Computed values

PBEsol predicts that a neutral zinc antisite on the aluminum site (ZnAl) in CaZn2AlSi [I-4m2] (25-atom cell) has a density of states within about 0.4 eV of the Fermi level of 0.235 states/eV per atom.
PET-OMAD-S (machine-learned potential) predicts that Pd6BC [P312] has a transverse speed of sound in a polycrystal of 2.349 km/s and an elastic Debye temperature of 336.6 K.
PET-OMat-S (machine-learned potential) gives CsYbS2 [R-3m] a volume of 28.4 Å³ per atom.
PBEsol predicts that Pd4NiCuSn2 [Pmmm] has a density of states within about 0.4 eV of the Fermi level of 0.389 states/eV per atom.
HSE06 gives La3GeS2 [P-3m1] a density of states within about 0.2 eV of the Fermi level of 0.317 states/eV per atom.
BEEF-vdW gives a (100)-oriented BaCoAuP surface [P4/nmm] (3.8 Å film) a work function of 4.32 eV.
LDA predicts that a neutral germanium monovacancy (VGe) in LaNi2GeN [C2/c] (30-atom cell) has a density of states within about 0.4 eV of the Fermi level of 0.706 states/eV per atom.
SCC-DFTB (tight binding) predicts that a (311)-oriented fcc Ag surface (4.9 Å film) has a density of states within about 0.2 eV of the Fermi level of 0.354 states/eV per atom.
r²SCAN predicts that HfZr2MoC4 [R3m] has a density of states within about 0.4 eV of the Fermi level of 0.233 states/eV per atom.
PBEsol predicts that Hf2CuGa2 [P4/mbm] has a volume of 16.7 Å³ per atom.
LDA predicts that Mg2MnCdS2Te2 [Cm] has a net moment of 0.62 μB per atom.
LDA gives a neutral bismuth monovacancy (VBi) in Pd3Bi2S2 [I213] (28-atom cell) a density of states within about 0.4 eV of the Fermi level of 0.311 states/eV per atom.